Simulation summary

Compound; Space group; System; Method; Remark; A_iso(¹⁸³W) [MHz]
hafnium zirconate (HfZrO₄); #7; Mg_Hf–W_Hf pair, polar orthorhombic phase, Hf and Zr in alternate (001) planes, charge -1, spin 1/2, about C1 symmetry, nucleus: W with 7 O at 1.92 to 2.27 Å, part of the defect and with the most spin; HSE06; "transition-metal guests' couplings missed their lab check; much of the isotropic part may be the PAW potential's error; the PAW potential made test molecules' isotropic parts too large; the orbital term is left out, and may be large; the isotropic part lacks core polarization; in a test radical the isotropic part was over 25% off the all-electron value"; -179
InGaZnO4; P2/m; W on In's site next to interstitial F, Ga and Zn ordered in rows, charge +1, spin 1/2, on the In site with 6 O at a mean 2.19 Å, about Cs symmetry, nucleus: W with 6 O at 1.74 to 2.08 Å, part of the defect and with the most spin; DD-PBE0 on HSE06 geometries; "transition-metal guests' couplings missed their lab check; sensitive to the k-mesh; much of the isotropic part may be the PAW potential's error; the PAW potential made test molecules' isotropic parts too large; the orbital term is left out, and may be large; the isotropic part lacks core polarization"; -168